Calculated properties

formula, symmetry, case, theory, remark, "equilibrium activation energy for diffusion by the Mo vacancy mechanism, relative to its most stable site (Mo-rich limit) [eV]", "equilibrium Ea for Mo-vacancy-assisted diffusion from the ground-state site, N-rich [eV]"
MoN, Pnma, "dissolved Os, rich limits set by the pure elements or spontaneous vacancies, ignoring other compounds", r2SCAN, "this method missed its lab check; the perfect host can distort, which makes this less sure; this route is in doubt", 3.52, 2.50